With LAK on r²SCAN geometries, we obtain for a Zn atom (bonded to 4 O; 3.26 Å from the defect) at interstitial H (charge -1; as H on metal; nearest metals Ga at 1.6 Å, Ga at 2.1 Å, Zn at 3.3 Å, In at 3.3 Å and Ga at 3.3 Å) in amorphous-phase InGaZnO4 (remark: such values missed their lab check; a learned potential made the glass; usually not the lowest form at this charge) a ⁶⁷Zn quadrupolar coupling constant C_Q of -18.9 MHz. With r2SCAN meta-GGA, we obtain for a Zn atom (bonded to 4 O; to 5 O without the defect; 2.56 Å from the defect) at an O vacancy (charge 0; the missing O was bonded to 2 In and 2 Zn; nearest metals In at 1.4 Å, Zn at 1.8 Å, Zn at 2.6 Å, In at 2.6 Å and Zn at 3.1 Å) in amorphous 5:1:3 indium-gallium-zinc oxide (remark: such values missed their lab check; a learned potential made the glass) a ⁶⁷Zn quadrupolar coupling constant C_Q of 36.1 MHz and an EFG tensor asymmetry of 0.30. With r²SCAN with semicore states, we obtain for a Zn atom (bonded to 4 O at 1.89 to 2.05 Å) in amorphous In-Ga-Zn oxide (In:Ga:Zn = 1:3:6) (defect-free, quenched sample 3) (remark: such values missed their lab check; a learned potential made the glass) a ⁶⁷Zn quadrupolar coupling constant C_Q of 15.3 MHz. Calculations on a Zn atom (bonded to 4 O; 2.69 Å from the defect) at interstitial H (charge -1; as a hydroxyl; nearest metals Zn at 2.5 Å, Zn at 2.6 Å, Zn at 2.7 Å, Zn at 3.0 Å and Zn at 3.0 Å) in Ga-Zn-O in the amorphous phase (Ga:Zn at. ratio 1:5) with LAK on r²SCAN geometries (remark: such values missed their lab check; a learned potential made the glass; it may ionize in a larger cell; metals trap two of the electrons, and in HSE06 such forms are almost never as stable as charge +1) yield a ⁶⁷Zn quadrupolar coupling constant C_Q of 13.9 MHz. Calculations on a Zn atom (bonded to 3 O; to 4 O without the defect; 3.93 Å from the defect) at interstitial H (charge -1; as a hydroxyl; nearest metals Zn at 2.4 Å, In at 2.4 Å, In at 2.8 Å, Zn at 3.0 Å and In at 3.0 Å) in In-Zn-O in the amorphous phase (In:Zn at. ratio 1:2) with r2SCAN meta-GGA (remark: such values missed their lab check; a learned potential made the glass; it may ionize in a larger cell; metals trap two of the electrons, and in HSE06 such forms are almost never as stable as charge +1) yield a ⁶⁷Zn quadrupolar coupling constant C_Q of 11.0 MHz and an EFG tensor asymmetry of 0.68. With HSE06 on r²SCAN geometries, we obtain for a Zn atom (bonded to 5 O; 3.95 Å from the defect) at interstitial H (charge -1; as H on metal; nearest metals Ga at 1.6 Å, In at 2.5 Å, Zn at 3.3 Å, Zn at 3.3 Å and In at 3.3 Å) in amorphous 2:2:1 indium-gallium-zinc oxide (remark: such values missed their lab check; a learned potential made the glass; usually not the lowest form at this charge) a ⁶⁷Zn quadrupolar coupling constant C_Q of 8.0 MHz. With LAK on r²SCAN geometries, we obtain for a Zn atom (bonded to 5 O; 3.87 Å from the defect) at an O vacancy (charge 0; the missing O was bonded to 1 In and 3 Zn; nearest metals In at 1.7 Å, Zn at 1.7 Å, Zn at 1.7 Å, Zn at 2.6 Å and Zn at 3.3 Å) in In-Zn-O in the amorphous phase (In:Zn at. ratio 1:1) (remark: such values missed their lab check; a learned potential made the glass) a ⁶⁷Zn quadrupolar coupling constant C_Q of -17.5 MHz. Calculations on a Zn atom (bonded to 4 O; 2.10 Å from the defect) at an O vacancy holding one H (charge -1; as H on metal; the missing O was bonded to 4 Zn; nearest metals Zn at 1.6 Å, Zn at 1.8 Å, Zn at 1.9 Å, Zn at 2.1 Å and Zn at 2.9 Å) in amorphous Ga-Zn oxide (Ga:Zn = 1:2) with HSE06 on r²SCAN geometries (remark: such values missed their lab check; a learned potential made the glass; it may ionize in a larger cell; metals trap two of the electrons, and in HSE06 such forms are almost never as stable as charge +1) yield a ⁶⁷Zn quadrupolar coupling constant C_Q of -20.5 MHz.